tetragonal CsCd4P3 (space group P4/mmm, No. 123) was studied in PET-OMat-S (machine-learned potential), where its single-crystal elastic constant C44 equals 7.12 GPa, its Poisson's ratio ν_H in the Hill approximation equals 0.272, its longitudinal wave velocity of the polycrystalline aggregate equals 2.985 km s⁻¹, its isotropic aggregate V_S equals 1.672 km s⁻¹ and its elastic-constant Debye temperature T_D equals 184.5 K.
Within DFT (LDA), SnC (space group Imm2) is found to have a near-Fermi-level density of states (DOS, window half-width ≈ 0.2 eV) of 0.169 states/eV per atom.
Within DFT (LDA), orthorhombic WO2Cl2 (tungsten dichloride dioxide) (space group Cmcm, No. 63) (remark: without LO-TO splitting) is found to have a maximum zone-center phonon frequency (no LO-TO splitting) of 748 1/cm.
trigonal MgCd3Zn2S6 (space group P3m1, No. 156) was studied in DFT-HSE06, where its calculated energy band gap equals 2.57 eV.
Within r²SCAN+D3(BJ), monoclinic In4SSeTe4 (space group Pm, No. 6) is found to have a mean distance between the indium site and the 6 closest atoms of 2.967 Å.
orthorhombic Ca2ZnO3 (space group Immm, No. 71) was studied in DFT-PBEsol, where its E_form equals -2.45 eV/atom.
orthorhombic La2ZrTaGe2 (space group Immm, No. 71) was studied in DFT-r2SCAN (remark: without LO-TO splitting), where its maximum zone-center phonon frequency (no LO-TO splitting) equals 207 1/cm.
orthorhombic Ca2Mg2AsSe2Cl (space group Imm2, No. 44) was studied in PET-OMAD-S (machine-learned potential), where its cell volume per atom equals 22.9 Å3/atom.
Within DSH, NaYO2 (space group P63/mmc) (+1% uniaxial strain along [11-20]) is found to have a calculated energy band gap of 7.08 eV.
monoclinic Mg2Sn2PAs3 (space group C2, No. 5) was studied in MGGAC, where its electron effective mass equals 0.17 mₑ.
Sr2CuRuFe2Si4 (space group C222) was studied in DFT-r2SCAN, where its calculated energy band gap equals 0.00 eV.
trigonal In4N2PBi (space group P3m1, No. 156) was studied in DFT-r2SCAN, where its cell volume per atom equals 22.7 Å3/atom.